DFT results

| compound | symmetry | case | method | remark | result |
|---|---|---|---|---|---|
| zinc blende indium(III) phosphide | - | N_P-P_In, charge +1, spin 1/2, about C3v symmetry, nucleus: In with 4 P at 2.55 to 2.56 Å, 4.43 Å from the atom with the most spin, mean of 3 alike | r²SCAN on HSE06 geometries | this charge is never the stable one; the isotropic part lacks core polarization; in a test radical the isotropic part was over 25% off the all-electron value | isotropic part of the ¹¹⁵In hyperfine interaction -8.51 MHz; anisotropic ¹¹⁵In hyperfine interaction constant b (A∥ = a + 2b) -0.39 MHz |
| cobalt | P63/mmc, #194 | surface step with line direction [-12-10] on the (10-10) plane, unreconstructed, terrace ending in a close pair of planes, one layer high, from the vicinal (20-21) surface with terraces 7.9 Å wide, lowest-energy edge termination in PBEsol, whose least coordinated atom is Co with 8 neighbours | r²SCAN+rVV10 on rescaled PBEsol geometries | this method missed its lab check | ledge formation energy per edge repeat unit 319 meV; step energy per unit length 129.4 meV/Å |